TaMnTe in F-43m by r2SCAN+rVV10 -> shear modulus 93 GPa, Young's modulus 241 GPa
beta-MoSi2 in P6222, temperature: 300 by Boltzmann equation in PET-MAD, on a structure that the potential relaxed and DFT didn't -> mean lattice thermal conductivity at 300 K by the Boltzmann equation in a learned potential 13.52 W/(m K), lattice thermal conductivity in its best direction at 300 K by the Boltzmann equation in a learned potential 17.34 W/(m K), lattice thermal conductivity in its worst direction at 300 K by the Boltzmann equation in a learned potential 11.60 W/(m K), ratio of the best direction's lattice thermal conductivity to the worst's at 300 K by the Boltzmann equation in a learned potential 1.49, mean lattice thermal conductivity with one isotope of each element at 300 K by the Boltzmann equation in a learned potential 14.49 W/(m K), mean width of the phonons, as a share of their frequency, at 300 K by the Boltzmann equation in a learned potential 0.62 % [expt.: MoSi2 (tetragonal, I4/mmm): thermal conductivity = 0.485 W/(cm K), or 48.5 W/(m K) (300 K)]